compound; system; method; remark; result
M-phase (P21/c) ZrO2 (-111) film with 6 layers of metal ions and vacuum on both sides; with 2 H2O taken up on each face, doped with 1 Si for Zr per 44 Å² cell, dopants in the outermost cation layer; r2SCAN+rVV10; "not checked against measurements; includes a lasting rearrangement of the host"; dissolution energy of SiO2 (α-cristobalite) with formation of monoclinic ZrO2 0.728 eV per Si
free-standing (111) slab of polar orthorhombic (Pca21) Hf0.5Zr0.5O2 with 6 cation layers; polar axis c, Hf and Zr in alternate planes, with 1 × (OH⁻ added on the positive face and H⁺ added on the negative face), doped with 1 Si for Hf per 45 Å² cell, dopants in the outermost cation layer at the polarization's positive face; r2SCAN on r2SCAN+rVV10 geometries; not checked against measurements; dissolution energy of SiO2 (α-cristobalite) with formation of monoclinic HfO2 0.869 eV per Si